First-principles data

orthorhombic SnSi2O6 (C222)
functional: r²SCAN+rVV10
calculated min. direct gap: 3.957 eV

monoclinic Rb12IClBr10 (C2/m)
functional: LDA
calculated min. direct gap: 3.403 eV